First-principles data

* Sc4CoAg3 [No. 123], under uniaxial strain of +1.2% in the [001] direction: AM05 average DOS within approximately ±0.2 eV of the Fermi level 0.907 states/eV per atom, largest local magnetic moment (spin contribution) 0.000 μ_B
* A15 W: LDA average DOS within approximately ±0.2 eV of the Fermi level 0.385 states/eV per atom